DFT results

crystal, symmetry, system, functional, heat capacity at constant volume (Cv) [MJ/(m³ K)]
NiBa3O4, "R-3, rhombohedral", at 300 K, r2SCAN+U, 2.00
Ca2BiCrO6, Cmc21, at 600 K, r2SCAN+U, 2.66
Na3Ca2WO6, C2/m, at 300 K, r2SCAN+U, 2.67
monazite-type CrLaO4, -, at 600 K, r2SCAN+U, 2.78